Compound  Case  Method  Remark  Segregation energy from a substitutional site in bulk Cu (negative if bound) (most stable site) [eV]
Ni at the Σ17 (410) symmetric tilt grain boundary ([001] tilt axis) in fcc Cu  solute concentration at the boundary of 1 atom/0.79 nm²  RPBE  the same calculation in r2SCAN missed its lab check  0.00